Computed values

MgNa₂SiSe₄ (I-42m) | N12 | me* 0.20 m_e
SrTeSO₆ (R3) | r2SCAN+D3(BJ)-ATM | me* 1.10 m_e
MgSiPAs (I212121) | LDA | me* 0.32 m_e
AlScPAs (Cc) | HSE06 | me* 1.01 m_e
NbTaSnO₆ (Cm) | PBEsol | me* 0.97 m_e
Ca₂CN₂Cl₂ (C2/m) | N12 | me* 1.52 m_e
AlGa₅P₃As₃ (P3m1) | r2SCAN+D3(BJ) (remark: doubtful) | me* 0.14 m_e
AgBO₂ (C2/m) | LDA | me* 0.74 m_e
GaScAl2N4 (Cm) | r2SCAN | me* 0.56 m_e
IrLiO₂ (P-3m1) | LDA | me* 0.75 m_e
Ba2CN2Cl2 (C2/m) | r2SCAN | me* 0.49 m_e
TiZr₃N₄O₂ (Cm) | LDA (remark: doubtful) | me* 0.90 m_e
KTlZn2F6 (Fm-3m) | optB88-vdW | me* 0.71 m_e
PbSrF₆ (R-3) | MGGAC | me* 0.73 m_e
HgSnSeTe (P6₃mc) | r2SCAN+rVV10 (remark: doubtful) | me* 0.30 m_e
PbLi₂GeSe₄ (I-42m) | r2SCAN | me* 0.37 m_e